DFT results

HfZrS2Se2 (P-3m1, No. 164), As on the Se site, on 1 of 8 sublattice sites by r2SCAN+rVV10 (remark: doubtful: it includes the strain energy of another functional's geometry) -> energy of substitution 2.32 eV
WZrS2Te2 (P-6m2, No. 187), As on the Te site, on 1 of 8 sublattice sites by rVV10 -> energy of substitution 0.60 eV
NbWSe4 (P-6m2, No. 187), vanadium on the W site, on 1 of 4 sublattice sites by PET-OMat-S (machine-learned potential) (remark: doubtful: it includes the strain energy of another functional's geometry) -> energy of substitution -0.59 eV
SnSi7 (P-43m, No. 215), P on the Si site (next to 4 Si), on 1 of 28 sublattice sites by DFT (LDA) (remark: doubtful: it includes the strain energy of another functional's geometry) -> energy of substitution 0.27 eV